DFT results

Formula  Symmetry  Case  Method  Remark  Theoretical bandgap [eV]
FeCo₄Pd  P3m1  same cell size and shape as FeCo₄Ni  HSE06  -  0.00
La₂Cu₂I  P-6m2  same cell size and shape as La₂Ni₂I  HISS  -  0.00
Mg3BN3  P63/mmc  +3% uniaxial strain along [1-100], other dimensions held  HSE06  -  2.30
Fe₃GaAl₂  P4/mmm  -2.4% (001) biaxial strain  AM05  -  0.00
SrCr₂C₂  I4/mmm  -  PBEsol+DMFT  -  0.00
InBN2  P-4m2  -  LDA  -  0.82
ordered In₀.₇₅Al₀.₂₅Sb₀.₂₅As₀.₇₅  R3m  -  HSE06  -  0.53
MgHg₂Zn₃S₆  Cm  -  evGW@r²SCAN  -  2.59
Sn₂V₂CGe₃  Pmm2  -  GGA-PBEsol  -  0.00
Cd₄SnTe₅  I4/mmm  same cell size and shape as Ca₄SnTe₅  GGA-PBEsol  -  0.00
CuMg2AlTe4  I-42m  -  EV93  -  1.87
ordered Zn₀.₅Cd₀.₅CN₂  R-3m  superlattice with a 2 + 2 repeat  LDA  -  2.16
SnPbSi₂O₈  Cmm2  same cell size and shape as SnGeSi₂O₈  HSE06  -  3.83
Zr₄NiSn  I422  -  HSE06  -  0.00
SnPtO₄  Cmmm  -  r²SCAN0  doubtful  2.47
Sn4S7Se  R3m  at 3 GPa  sX-LDA  -  1.30